Computed values

| Crystal | Symmetry | Method | Mean electron effective mass [m_e] |
|---|---|---|---|
| Cs2LiGaHF5 | Cm | LDA | 1.19 |